Compound; Case; Functional; Remark; C_Q(¹⁷O) [MHz]
amorphous InGaZnO4; "O atom (bonded to 1 In, 1 Ga and 1 Zn; 3.65 Å from the defect) at an O vacancy (charge 0; the missing O was bonded to 1 In, 1 Ga and 2 Zn; nearest metals Ga at 1.7 Å, Zn at 1.8 Å, Zn at 2.3 Å, In at 2.4 Å and Zn at 3.2 Å)"; HSE06 on r2SCAN geometries; "such values missed their lab check; a learned potential made the glass; the sign means little, as η is near 1"; 4.80